First-principles data

| Formula | Case | Functional | Remark | Result |
|---|---|---|---|---|
| interstitially incorporated C close to where the SiO$_{2}$ film meets the 4H-SiC(11$\bar{2}$0) substrate | amorphous SiO$_{2}$ side of interface 1, depth 0.9 Å, bound to 1 C and 2 Si in the +2 charge state, 1 C and 2 Si in the -2 state | HSE06 | one site in one model; includes a wider rearrangement of the stack; this method missed its lab check; includes rebonding | vertical level above valence band of 4H-SiC (charge +1 to 0) 1.79 eV; relaxation energy after the vertical transition (charge +1 to 0) 0.90 eV; vertical level above valence band of 4H-SiC (charge 0 to +1) -0.03 eV; relaxation energy after the vertical transition (charge 0 to +1) 0.92 eV; mass-weighted displacement ΔQ between the charge states (+1/0) 15.7 amu^½ Å |
| V_O near the Al$_{2}$O$_{3}$/4H-SiC(0001) interface | interface 2, 4H-SiC (000$\bar{1}$) (C face)/amorphous Al$_{2}$O$_{3}$, d = 1.8 Å into the Al$_{2}$O$_{3}$, site bonded to 3 Al atoms | HSE06 | one site in one model; the glass itself may hold the carrier; includes a wider rearrangement of the stack; not converged with the cell's size; a lower structure may be missing; this method missed its lab check; includes rebonding | vertical level above valence band of 4H-SiC (charge +2 to +1) 3.14 eV; relaxation energy after the vertical transition (charge +2 to +1) 2.20 eV; mass-weighted displacement ΔQ between the charge states (+2/+1) 11.9 amu^½ Å |